Computed values

| crystal | symmetry | system | method | result |
|---|---|---|---|---|
| ScCaS2 | #194 | - | PBEsol | lowest optical phonon at the zone centre (negative if imaginary) 93.74 cm⁻¹; resistivity from phonons at 300 K (in the basal plane) 27.71 μΩ cm; resistivity from phonons at 300 K (along c) 26.27 μΩ cm; electron-phonon coupling constant λ 0.319; electrons' mean free path at 300 K 6.558 nm |
| PtMnTaTi | #216 | - | r²SCAN | lowest optical phonon at the zone centre (negative if imaginary) 116.3 cm⁻¹ |
| Mo2ScInO8 | #164 | in the unit cell of InAlMo2O8 | r²SCAN | lowest optical phonon at the zone centre (negative if imaginary) -108.0 cm⁻¹; mean electronic relative permittivity 3.971; long-wavelength refractive index (mean over directions) 1.993; birefringence (extraordinary less ordinary index) -0.101 |
| SnCdP2 chalcopyrite | - | - | MACE-MPA-0 (machine-learned potential) | lowest optical phonon at the zone centre (negative if imaginary) 52.42 cm⁻¹ |
| VMgCaI6 | #149 | +1% (0001) biaxial strain | HSE06+D3 | lowest optical phonon at the zone centre (negative if imaginary) 45.04 cm⁻¹ |
| Au2Cs3I | #71 | -2% uniaxial strain parallel to [001] | r²SCAN | lowest optical phonon at the zone centre (negative if imaginary) 24.76 cm⁻¹ |
| CuLaTe | #187 | in the unit cell of LaPdTe | rev-vdW-DF2 | lowest optical phonon at the zone centre (negative if imaginary) -87.03 cm⁻¹ |
| BN | #216 | +2.4% uniaxial strain parallel to [001] | PBEsol+D3 | lowest optical phonon at the zone centre (negative if imaginary) 1059 cm⁻¹ |
| Cu2GeCl6 | R-3 | - | rVV10 | lowest optical phonon at the zone centre (negative if imaginary) 54.55 cm⁻¹ |
| Rh9Ta2Zr | #164 | - | r²SCAN | lowest optical phonon at the zone centre (negative if imaginary) 97.62 cm⁻¹ |
| Ga7N5As2 | #160 | - | PET-MAD-S 1.6 (machine-learned potential) | lowest optical phonon at the zone centre (negative if imaginary) 33.51 cm⁻¹ |
| Rb2CsKAg4Te4 | C2/m | - | PET-OMat-S (machine-learned potential) | lowest optical phonon at the zone centre (negative if imaginary) 28.46 cm⁻¹ |